DFT results

We ran PBEsol on a neutral chromium monovacancy (V_Cr) in SrAgCrSe₃ (space group P2₁/m, No. 11) (24-atom cell) (remark: doubtful: the moment doesn't fit the electron count, so bands are partly filled on this k-mesh) and found that its net spin moment of the cell is 6.789 μB and its largest spin moment on one atom is 2.759 μB.